Calculations on monoclinic silver trifluoride (C2/c) with r2SCAN yield a modulus of elasticity in shear of 12 GPa and a Young's modulus of 30 GPa. Calculations on Ni26Pt5AuGe29Si2B (Pm) with r2SCAN yield a modulus of elasticity in shear of 69 GPa and a Young's modulus of 179 GPa. Calculations on trigonal C2 Cd1 V4 (P$\bar{3}$m1) with r2SCAN yield a modulus of elasticity in shear of 91 GPa and a Young's modulus of 232 GPa. Calculations on monoclinic Ni2 Sc1 Zr2 (C2/m) with r2SCAN yield a modulus of elasticity in shear of 34 GPa and a Young's modulus of 94 GPa. Calculations on monoclinic N8 Si5 Yb2 (Cc) with r2SCAN yield a modulus of elasticity in shear of 94 GPa and a Young's modulus of 240 GPa. Calculations on K2BiNbO6 (Fm-3m) with r2SCAN yield a modulus of elasticity in shear of 105 GPa and a Young's modulus of 257 GPa. Calculations on tetragonal Ca1 Ge2 Ru2 (I4/mmm) with r2SCAN yield a modulus of elasticity in shear of 56 GPa and a Young's modulus of 144 GPa. Calculations on monoclinic manganese(II) arsenate (P2$_1$/c) with r2SCAN+U yield a modulus of elasticity in shear of 33 GPa and a Young's modulus of 88 GPa. Calculations on Hf3Ti3N5 (Cm) with r2SCAN yield a modulus of elasticity in shear of 142 GPa and a Young's modulus of 355 GPa. With r2SCAN, we obtain for triclinic Au1 Gd3 O6 (P$\bar{1}$) a modulus of elasticity in shear of 62 GPa and a Young's modulus of 162 GPa. Calculations on orthorhombic arsenic trisulfide (Pmn2$_1$) with r2SCAN+rVV10 yield a modulus of elasticity in shear of 8 GPa and a Young's modulus of 20 GPa. Measurements on As2S3 (amorphous) find a shear modulus of 6.1 GPa. Measurements on As2S3 (amorphous, glass) find a Young's modulus of 15.8 GPa. With r2SCAN, we obtain for orthorhombic europium(II) fluoride (Pnma) a modulus of elasticity in shear of 27 GPa and a Young's modulus of 73 GPa. Experiment gives EuF2 (fluorite, Fm-3m) a shear modulus of 30.81 GPa (300 K, Hill average, ultrasonic pulse).